DFT results

Formula; Symmetry; Case; Functional; Computed band gap [eV]
AgCuFr2O4; Amm2; -; DD-r2SCANH; 4.05
CdMg4O6Zn; P-3m1; ε = -2.4% along [0001], all other strain components zero; WC; 2.44
HgBe3S2Se2; Pmm2; +0.8% biaxial strain in the (001) plane; HISS; 2.82
chalcopyrite Sb2SiZn; -; -; r²SCAN; 0.83